{"formula": "Sc2S3", "sg": "P-3m1", "xc": "r2SCAN+D3(BJ)", "E_form [eV per atom]": -2.2, "lab value": "Sc2S3 (Fddd): formation enthalpy = -1171.5 kJ/mol (298 K)"}
{"formula": "Ba2AuAs", "sg": "#166", "xc": "AM05", "B_0 [GPa]": 26}